Computed values

When C21H16ClNO (space group P-1) is calculated with r2SCAN+rVV10, the energy separation between the two highest valence bands is 0.00 eV.

When Cs2Zr(BO3)2 (space group R-3m) is calculated with r2SCAN+rVV10, the energy separation between the two highest valence bands is 0.40 eV.

We ran DFT-r2SCAN on Pb2(SeO4)F2 (space group C2/c) and found that its energy separation between the two highest valence bands is 0.60 eV.

When Cs6Dy21S34Cl (space group C2/m) is calculated with r2SCAN+rVV10, the energy separation between the two highest valence bands is 0.01 eV.

When RbNaTl2Cl8 (space group I-4) is calculated with r2SCAN+rVV10, the energy separation between the two highest valence bands is 0.00 eV.

We ran DFT-r2SCAN on SrBi2TiO6 (space group R3) and found that its energy separation between the two highest valence bands is 0.38 eV.

We ran DFT-r2SCAN on LiWSbO6 (space group Pbcn) and found that its energy separation between the two highest valence bands is 0.00 eV.

When LaCeAsO2 (space group I4mm) is calculated with DFT-r2SCAN, the energy separation between the two highest valence bands is 0.00 eV.